Calculated properties

Formula & System & Functional & Remark & Result \\
\hline
amorphous GeO2 & reaction Ge-O + H2O → Ge-OH + H-O of one molecule with one Ge-O bond, at one 1.75 Å bond picked as typical, with the attacked Ge bonded to 4 O, and the leaving O to 2 Ge at an angle of 122° to the bond, with the molecule beside it, before it reacts & r2SCAN+rVV10 & a learned potential made the glass; other bonds change too & Bader charge of the attacked Ge 2.48 e; Bader charge of the leaving O -1.25 e; Bader charge of the molecule's O -1.27 e; Bader charge of the transferred H 0.66 e \\
amorphous GeS$_{2}$ network & reaction Ge-S + HF → Ge-F + H-S of one molecule with one Ge-S bond, at one 2.25 Å bond picked for a low transition state, with the attacked Ge bonded to 4 S, and the leaving S to 2 Ge at an angle of 104° to the bond, at the transition state & r2SCAN+rVV10 & a learned potential made the glass; other bonds change too; the highest of 2 saddles; a higher saddle may lie on the way & Bader charge of the attacked Ge 1.34 e; Bader charge of the leaving S -0.72 e; Bader charge of the molecule's F -0.80 e; Bader charge of the transferred H 0.72 e \\